ScZnAl (Imma) / r²SCAN / shear modulus μ 65 GPa / Young's modulus (Y) 159 GPa
Mn2Pd4InSb (P4/mmm) / r²SCAN / shear modulus μ 29 GPa / Young's modulus (Y) 81 GPa
V3Re (Pm-3n) / GGA-PBE / shear modulus μ 59.1 GPa / Young's modulus (Y) 163 GPa
Sc2UHfN4 (I4/mmm) / r²SCAN / shear modulus μ 145 GPa / Young's modulus (Y) 356 GPa
MgAuGa (P-62m) / r²SCAN / shear modulus μ 33.7 GPa / Young's modulus (Y) 90 GPa
CoBe3 (Fm-3m) / r²SCAN / shear modulus μ 93 GPa / Young's modulus (Y) 232 GPa
Ta3B4 (Immm) / GGA-PBE / shear modulus μ 211 GPa / Young's modulus (Y) 511 GPa
ScRh2In (Fm-3m) / r²SCAN / shear modulus μ 82 GPa / Young's modulus (Y) 211 GPa
Tl2CdSnTe4 (I-42m) / r²SCAN+rVV10 / shear modulus μ 15 GPa / Young's modulus (Y) 38 GPa
Ti2Fe3Sb2 (R3m), ISPIN = 1 / r²SCAN+rVV10 / shear modulus μ 109 GPa / Young's modulus (Y) 274 GPa
V2Fe8C (Cmmm) / r²SCAN / shear modulus μ 83.3 GPa / Young's modulus (Y) 215 GPa
GdBi(PO4)2 (I-4m2) / r²SCAN / shear modulus μ 45 GPa / Young's modulus (Y) 123 GPa